SrAuIn2Ge [I4mm, #107], uniaxial strain ε = +0.5% along [110] / r²SCAN / V/N: 24.7 Å^3/atom